Computed values

beta-MnB(001) surface (4.1 Å film) was studied in DFT-PBE (remark: doubtful), where its electron work function equals 4.71 eV.